{"formula": "CuAuLi8", "sg": "I41/a", "case": "-1% biaxial strain in the (001) plane", "xc": "r²SCAN", "calculated Eg [eV]": 0.00}
{"formula": "MnAu6Zn", "sg": "C2/m", "xc": "WC", "calculated Eg [eV]": 0.00}
{"formula": "indium monobismuthide (InBi)", "sg": "P-6m2", "case": "uniaxial strain ∥ [0001]: +2%", "xc": "HSE", "remark": "doubtful: it relaxed to a cell whose proportions differ from the given one's by over 8%", "calculated Eg [eV]": 0.00}
{"formula": "HfZr3S3Se5", "sg": "Cm", "case": "under 2 GPa pressure", "xc": "EV93", "calculated Eg [eV]": 0.47}
{"formula": "Hf3TiS8", "sg": "R-3m", "xc": "HSE06+D3(BJ)", "calculated Eg [eV]": 1.30}
{"formula": "Mn3Ge", "sg": "Pm-3m", "case": "uniaxial strain ∥ [001]: -1.5%", "xc": "TM", "calculated Eg [eV]": 0.00, "experiment": "unstrained Mn3Ge (phase not stated): band gap = 0 eV (a metal, no gap)"}
{"formula": "Ti5In4Ga", "sg": "P4/mmm", "xc": "HSEsol", "calculated Eg [eV]": 0.00}
{"formula": "V4CrSe4", "sg": "I4/m", "case": "fixed V4CrTe4 cell", "xc": "r²SCAN", "calculated Eg [eV]": 0.40}
{"formula": "GaAl2C", "sg": "R-3m", "xc": "r²SCAN", "calculated Eg [eV]": 0.00}
{"formula": "NiOF3", "sg": "C2/m", "case": "uniaxial strain ∥ [010]: -2.4%", "xc": "rVV10", "calculated Eg [eV]": 0.00}
{"formula": "Ca4HgSn2", "sg": "R-3m", "xc": "GGA-PBEsol", "calculated Eg [eV]": 0.00}
{"formula": "Ba2MnS3", "sg": "Pnma", "xc": "GW (G₀W₀@r2SCAN)", "remark": "not the ground state", "calculated Eg [eV]": 2.38}